Cd5 Se2 Te3 [R3m] was studied in HISS, where its volume per atom equals 32.2 Å^3/atom.

Within MACE-MPA-0 (machine-learned potential), Ba1 K2 O4 Pt1 [I-4m2] is found to have a volume per atom of 18.4 Å^3/atom.